First-principles data

formula	space group	system	functional	result
NbWSSe3	P3m1	+1.6% biaxial strain in the (0001) plane	HSEsol	density of states within about 0.2 eV of the Fermi level 0.414 states/eV per atom
ordered Mo0.5W1.5Ta	P-3m1, No. 164	-	HSE06	density of states within about 0.2 eV of the Fermi level 0.403 states/eV per atom
HfZr2S3Te3	Cm, No. 8	-	LDA	density of states within about 0.2 eV of the Fermi level 0.189 states/eV per atom
ordered Ta0.5Nb0.5C	R3m, No. 160	-	optB86b-vdW	density of states within about 0.2 eV of the Fermi level 0.105 states/eV per atom
Ti6InGe	P-6m2, No. 187	-	SCAN+rVV10	density of states within about 0.2 eV of the Fermi level 0.758 states/eV per atom
NiCu2	C2/m, No. 12	-	optB88-vdW	density of states within about 0.2 eV of the Fermi level 0.756 states/eV per atom
Zr2GeC	R3m, No. 160	-	HISS	density of states within about 0.2 eV of the Fermi level 0.340 states/eV per atom; mean Fermi velocity 6.830 10⁵ m/s; shear modulus (Hill average) 104.1 GPa; Young's modulus (Hill average) 255.6 GPa; elastic constant C11 296.4 GPa; elastic constant C12 81.39 GPa
ordered Sc2In0.5Al0.5	P-6m2, No. 187	-	SOGGA11	density of states within about 0.2 eV of the Fermi level 1.414 states/eV per atom